Formula & Space group & System & Method & Remark & Result \\
\hline
GaAlTe3 & Cc & N at the Te position, on the 4a site, fractional coordinates 0.36, 0.42, 0.62 & r2SCAN+rVV10 with HSE06 band edges & - & ε(0/−) − Ev 0.04 eV; Ec − ε(0/−) 1.36 eV \\
Cu2ZrTe3 & C2/m & interstitial H & r2SCAN+rVV10 with HSE06 band edges & - & unpaired-electron count n_unp at a net charge of 0 1; unpaired-electron count n_unp at a net charge of -1 0.00 \\
perovskite GdVO3 & - & - & r2SCAN+U & - & mean atomic volume 11.5 Å³ per atom \\
BaSb2Se4 & P21/c & K on Ba's site, site 4e at 0.16 0.19 0.11, in the growth that favours it most & r2SCAN+rVV10 with HSE06 band edges & further charges may be stable & E_form at the VBM (q = -1) 0.42 eV \\
CaZnSn(0001) slab & P63/mmc & outermost layer ZnSn, subsurface Ca & r2SCAN & - & workfunction 4.75 eV \\
MnAl2(010) slab & Cmcm & outermost layer Al, subsurface Mn & r2SCAN & - & workfunction 4.44 eV \\
Y2Si4CN6(001) slab & P21/c & outermost layer half a plane of N, subsurface N, from the bulk band edges & r2SCAN & - & ionization energy 5.33 eV \\
SrMg2N2(10-10) slab & P-3m1 & outermost layer half a plane of Sr, subsurface MgN, from the bulk band edges & r2SCAN & - & ionization energy 2.20 eV \\